{"compound": "Cl-passivated Si(111) (one Cl per top-layer Si) after substitution of F for Cl at 7.8 nm⁻²", "system": "recoil ejection of F from the surface, momentum imparted along the outward normal to the topmost atom, F, held to the surface by 1 F-Si bond, 1.15 nm² surface cell at 0 K", "method": "PBEsol on r2SCAN geometries", "remark": "the same calculation in r2SCAN missed its lab check on differences between elements' cohesive energies", "frozen-atom removal energy (to take neutral F far away with every atom frozen) [eV]": 6.10}
{"compound": "the reaction PF* → F* + P* on Ni/Si-terminated NiSi(010) (axes b < a < c)", "method": "rev-vdW-DF2", "F-P distance in the transition state (breaking bond) [Å]": 1.76, "magnitude of the transition state's imaginary frequency (rigid slab) [cm-1]": 115, "net Bader charge on the adsorbate in the transition state [e]": -0.67, "zero-point correction to the forward barrier [eV]": -0.03}